Simulation summary

| Crystal | Symmetry | Case | Theory | Remark | Result |
|---|---|---|---|---|---|
| aluminum nitride | - | sulfur incorporated on the nitrogen sublattice, charge 0, spin 1/2, about Cs symmetry, nucleus: Al with 4 N at 1.86 to 1.90 Å, 4.99 Å from the atom with the most spin, mean of 2 alike | r²SCAN on HSE06 geometries | the sign means little, as η is near 1 | ²⁷Al quadrupolar coupling constant 2.39 MHz |
| crystalline HfF4 | C2/c | etch reaction HfF4(s) + 2 CH3CN(g) → HfF4(CH3CN)2(g) | ωB97M-V//r²SCAN+rVV10 | only r2SCAN+rVV10 has a lab check's verdict | overall reaction energy per atom removed 1.41 eV |
| wurtzite GaN | P63mc | Ca on Ga's site next to Fe on Ga's site, charge -1, spin 5/2, about Cs symmetry, nucleus: Ca with 4 N at 2.22 to 2.24 Å, part of the defect, 3.17 Å from the atom with the most spin | r²SCAN on HSE06 geometries | - | quadrupole coupling constant e²qQ/h of ⁴³Ca -0.44 MHz; integrated spin magnetization in the atom's Voronoi volume 0.014 electrons |
| alpha-molybdenum trioxide | Pnma, no. 62 | interstitial phosphorus, each chemical potential set to the energy per atom of the pure element | hybrid DFT (HSE06) | a lower state may be missing; an unsure finite-size correction; not checked against measurements | ΔEf(q = +5) with the Fermi energy at the VBM -13.71 eV |
| Si-C bond cleavage of the Si(OH)3-CH2F cluster by molecular HF in aqueous solution (pristine or plasma-exposed low-k film model) | - | with 3 extra explicit water molecules and 1 M etchant, via an associative route other than the lowest route identified | ωB97M-V/C-PCM//B3LYP-D4 | this method missed its lab check | activation free energy at 25 °C (largest rise from the reactants or any earlier minimum) 156.4 kJ mol⁻¹ |
| germanium (100) surface (2×1) whose dimers each carry one hydrogen atom and one OH group, with all the groups on the same side of the row | - | F atom (in F5W; bonded to W; accepting an H bond from O; one of 4 alike) of the adsorbed product of the step O-H* + WF6 → O-WF5* + HF, 0.78 nm⁻² coverage | HSE06 ΔSCF on r²SCAN+rVV10 geometries | its lab check passed, but had no case like this; the product may have lower forms; less sure, as electrons probably drifted into a level that the hole pulls down | F 1s core ionization energy (relative to the vacuum level of the surface with no adsorbate, calibrated using one experimental peak) 690.35 eV |
| single ruthenium adatom at a B step with a triangular microfacet on Ru(0001), with Ni in every third edge site | - | - | transition-state theory on r²SCAN+rVV10 with PBEsol's prefactor | this method missed its lab check on barriers; the program warned about an electronic state; functionals disagree on its spin; the slab's magnetism may be an artefact; the added element's arrangement is assumed | single-path hop rate of a step-attached adatom along the step foot at 25 °C 51 s⁻¹; single-path hop rate of a step-attached adatom along the step foot at 100 °C 6400 s⁻¹; single-path hop rate of a step-attached adatom along the step foot at 250 °C 1.6e+06 s⁻¹; single-path hop rate of a step-attached adatom along the step foot at 400 °C 3.3e+07 s⁻¹ |
| 4H-SiC | P63mc | Cl on C's site next to Ti on Si's site, 4H polytype, charge +1, spin 1, on the quasi-cubic site of C and the quasi-cubic site of Si, about Cs symmetry, nucleus: Si with 3 C at 1.83 to 1.84 Å and 2 Si at 2.61 to 2.62 Å, 4.14 Å from the atom with the most spin | hybrid DFT (HSE06) | the ground state is unsure; the isotropic part lacks core polarization | ²⁹Si principal hyperfine coupling constant (smallest in magnitude) -37.9 MHz; ²⁹Si A-tensor principal component of second-largest magnitude -38.1 MHz; largest-magnitude principal component of A(²⁹Si) -118 MHz |